As$_{3}$Ga$_{2}$In$_{4}$P$_{3}$ [Cm] by PET-OMAD-S (machine-learned potential) => Voigt–Reuss–Hill shear modulus 30.50 GPa, Young's modulus E in the Hill approximation 78.43 GPa